First-principles data

PBE0-D3(BJ) gives the gas-phase reaction Ni(dmamp)2 + H2 → NiH(dmamp) + Hdmamp (dmamp: 1-dimethylamino-2-methyl-2-propoxo) (remark: a ground state's spin is unsure) a size of the imaginary frequency along the reaction coordinate at the transition state of 1152 cm-1, a breaking H-H bond length in the transition state of 1.050 Å, a Ni-O distance of the breaking bond at the TS of 2.127 Å, a transition-state O-H bond length (bond being formed) of 1.216 Å and a transition-state Ni-H bond length (bond being formed) of 1.852 Å.
PBE0-D3(BJ) gives the gas-phase reaction MoO2I2 + SiH4 → MoO2HI + SiH3I a size of the imaginary frequency along the reaction coordinate at the transition state of 281 cm-1, a Si-H distance of the breaking bond at the TS of 1.685 Å, a Mo-I distance of the breaking bond at the TS of 2.845 Å, a transition-state Mo-H bond length (bond being formed) of 1.800 Å and a transition-state I-Si bond length (bond being formed) of 2.794 Å.